[DFT (PBEsol)] ZrRhPdAu [Pmmm, #47]: volume per atom = 16 Å3/atom
[DFT (PBEsol)] Sc4As3S [Cmmm, #65], +2% (001) biaxial strain: DOS near EF (about ±0.2 eV) = 0.243 states/eV per atom, strain energy = 9.019 meV per atom, average in-plane stress (tensile positive) = 3.640 GPa
[HSE06 hybrid DFT] ordered In0.4Sc0.6N [C2/m, #12], cell parameters taken from Y2Sc3N5: mean nearest-neighbour (NN) spacing = 2.288 Å, mean In-site bond distance (CN = 6) = 2.361 Å
[PBEsol+DMFT] CuPtF6 [R-3, #148], +2% uniaxial deformation along [0001], cell otherwise fixed: largest lasting magnetic moment of any d shell in the paramagnetic regime = 0.951 μB, max. d-shell μ_inst = 0.986 μB
[rVV10] SnPtS2TeSe [C2/m, #12], +2.4% uniaxial deformation along [010], cell otherwise fixed (remark: without LO-TO splitting): highest phonon wavenumber at q = 0 (without LO–TO splitting) = 280 1/cm
[PET-OMAD-S (machine-learned potential)] ordered Nb3Te0.5Se0.5 [Pm-3, #200]: volume per atom = 17 Å3/atom
[DFT-LDA] GaAl3PSb3 [Pm, #6] (remark: doubtful): directionally averaged hole effective mass (harmonic mean) = 0.310 m_0
[r2SCAN+D3(BJ)] CaS2 [Cmcm]: volume per atom = 24 Å3/atom